Computed values

HSE06 predicts that RaPdH3 in #139 has a calculated band gap of 0.61 eV.
r2SCAN+rVV10 gives KYNi2Te4 in #99 a mean atomic volume of 25.1 Å³ per atom.